Calculated properties

[SCAN+rVV10] Bi₃Ca₉N₂ [P3̄m1], neutral N monovacancy, 28-atom supercell: average DOS within approximately ±0.4 eV of the Fermi level = 0.461 states/eV per atom
[PBEsol] Al₂VNb [P4/mmm], Cr dopant on a vanadium site, doped with 12.5% chromium: average DOS within approximately ±0.4 eV of the Fermi level = 0.702 states/eV per atom, spin polarisation in the vicinity of the Fermi level = 2.32 %, net spin magnetization integrated over the cell = 0.692 μB, largest single-site spin moment (m_max) = 0.712 μB
[r2SCAN+SOC] AlNb₂Zr [P4/mmm], neutral Zr monovacancy, 32-atom supercell: average DOS within approximately ±0.4 eV of the Fermi level = 0.909 states/eV per atom
[WC] CaSrN₄ [C2], Ba dopant on a Ca site, doped with 25% barium: average DOS within approximately ±0.4 eV of the Fermi level = 0.464 states/eV per atom
[OFR2] BaW4O12 [Im-3m]: average DOS within approximately ±0.4 eV of the Fermi level = 0.165 states/eV per atom
[mBEEF] Heusler Ga₂RhLi, Ir dopant on a Rh site, substituted fraction x = 1/8: average DOS within approximately ±0.4 eV of the Fermi level = 0.368 states/eV per atom
[r2SCAN+SOC] La2HfRh4Ge3 [P-4m2], neutral Hf-on-Rh antisite (site 2 of 3), 30-atom cell: average DOS within approximately ±0.4 eV of the Fermi level = 0.607 states/eV per atom
[r2SCAN+rVV10] awaruite (FeNi₃): average DOS within approximately ±0.4 eV of the Fermi level = 0.595 states/eV per atom, spin polarisation in the vicinity of the Fermi level = -60.15 %, largest single-site spin moment (m_max) = 3.199 μB [observed: ordered moment 3 μB (for Fe, ordered alloy, approximate value, neutron scattering)]
[AM05] ZnSnBaSb₂ [Cc]: average DOS within approximately ±0.4 eV of the Fermi level = 0.139 states/eV per atom
[PBEsol] ZrMg₃ [P4/mmm], neutral Mg antisite on the Zr site, 32-atom supercell: average DOS within approximately ±0.4 eV of the Fermi level = 0.602 states/eV per atom
[r2SCAN] AgTi₂ [I4/mmm], Si dopant on a Ti site, substituted fraction x = 1/18: average DOS within approximately ±0.4 eV of the Fermi level = 0.739 states/eV per atom
[r2SCAN] InLa₃O₃ [C2/m], neutral C interstitial, 28-atom supercell (remark: doubtful): average DOS within approximately ±0.4 eV of the Fermi level = 0.244 states/eV per atom
[r2SCAN] Li₂La₃Sr [P4/mmm]: average DOS within approximately ±0.4 eV of the Fermi level = 1.476 states/eV per atom
[PBEsol] Sn₂Cu₂Au₃Ag [Pm], neutral Sn monovacancy (8-fold site), 32-atom supercell: average DOS within approximately ±0.4 eV of the Fermi level = 0.344 states/eV per atom
[r2SCAN] Ti2NbPd9 [P4/mmm]: average DOS within approximately ±0.4 eV of the Fermi level = 1.131 states/eV per atom
[LDA] Pt₄MoHfSi₆ [Pm], neutral Si monovacancy (next to 2 Hf, 4 Pt and 2 Si), 24-atom supercell: average DOS within approximately ±0.4 eV of the Fermi level = 0.307 states/eV per atom
[MGGAC] Ga₃Co₄Mn [R3̄m], neutral Co monovacancy (8-fold site), 32-atom supercell: average DOS within approximately ±0.4 eV of the Fermi level = 0.608 states/eV per atom, spin polarisation in the vicinity of the Fermi level = -15.90 %, largest single-site spin moment (m_max) = 3.615 μB
[r2SCAN+D4+SOC] Al₅Ga₂Ag [C2/m]: average DOS within approximately ±0.4 eV of the Fermi level = 0.327 states/eV per atom
[optB86b-vdW] AgAu₆ [P4/mmm]: average DOS within approximately ±0.4 eV of the Fermi level = 0.252 states/eV per atom
[r2SCAN+rVV10] Pd₁₃Te₃ [Fd3̄m], Ni dopant on a Pd site (next to 1 Te), substituted fraction x = 1/26: average DOS within approximately ±0.4 eV of the Fermi level = 0.592 states/eV per atom
[HSE06] NiBa₄ [Fdd2], neutral O interstitial, 30-atom supercell: average DOS within approximately ±0.4 eV of the Fermi level = 0.759 states/eV per atom
[r2SCAN] ZnNi₂La₂ [Immm], neutral Zn monovacancy, 30-atom supercell: average DOS within approximately ±0.4 eV of the Fermi level = 0.777 states/eV per atom
[r2SCAN] VTi₃C₂P₂ [P3m1], neutral P antisite on the C site (next to 3 Ti and 3 V), 32-atom supercell: average DOS within approximately ±0.4 eV of the Fermi level = 0.386 states/eV per atom
[HSE06] In₂Ag₃Au₂ [C2/m]: average DOS within approximately ±0.4 eV of the Fermi level = 0.234 states/eV per atom